Computed values

[r²SCAN+rVV10] GaN:Ca,Nb (16.7 and 8.33 cat%, respectively), layered hexagonal structure with the layers fixed flat, stress-free, one quasi-random Ga36Ca8Nb4N48 cell (remark: not checked against measurements): energy relative to the wurtzite phase = 320.4 meV per formula unit